Calculated properties

Crystal; System; Method; Remark; Result
β-Si₃N₄(0001) surface terminated with 6.0 NH₂ and 6.0 NH per nm²; "band of the antisymmetric deformation of CH3 bonded to N (mixed with the antisymmetric deformation of CH3 bonded to C; 2 modes per cell) at the reacting site after the step N-Hf(NH2)(NEtMe)2* + NH3 → N-Hf(NH2)2(NEtMe)* + HNEtMe (earlier: Hf(NEtMe)4 binds at N-H and loses NEtMe as HNEtMe, then NH3 replaces the grafted group's NEtMe with NH2, releasing HNEtMe), 1.5 nm² cell"; GGA-PBEsol; "not checked against measurements; the product may have lower forms"; infrared intensity (per cell, field normal to the surface) 2.6 km/mol
α-cristobalite SiO2(101) with 4.9 single silanols per nm²; band of the torsion of OH bonded to Si (one mode per cell) at the reacting site before the step O-Hf(OMe)3* + H2S → O-Hf(OMe)2(SH)* + MeOH (earlier: Hf(OMe)4 monomer binds at O-H and loses OMe as MeOH), 1.6 nm² cell; GGA-PBEsol; "not checked against measurements; rough, from few k-points"; infrared intensity (per cell, summed over both in-plane directions) 24 km/mol
otherwise hydrogen-saturated 2×1 silicon (001) surface; band of the Si-C stretch of CH3 bonded to Si (one mode per cell) at the reacting site after the step SiH3CH3(g) → SiH3* + CH3* (at the two atoms of one dimer (bare Si and bare Si)), 2.4 nm² cell; GGA-PBEsol; "not checked against measurements; the product may have lower forms; rough, from few k-points"; infrared intensity (per cell, summed over both in-plane directions) 4.0 km/mol
a-InGaZnO₄ terminated by OH at an areal density of 6.9 nm⁻²; "band of the torsion of OH bonded to Si (mixed with the bend of OH bonded to two Zn; bend of OH bonded to Ga and In; one mode per cell) at the reacting site after the step O-SiH3* + H2O → O-SiH2(OH)* + H2 (earlier: SiH3(NiPr2) binds at O-H and loses NiPr2 as HNiPr2), 1.2 nm² cell"; rev-vdW-DF2; "not checked against measurements; one small patch, and a learned potential made the glass; the product may have lower forms"; infrared intensity (per cell, field normal to the surface) 20 km/mol